Computed values

crystal, symmetry, functional, density of states within about 0.2 eV of the Fermi level [states/eV per atom]
MoNiRu, C2/m, r2SCAN+rVV10, 1.004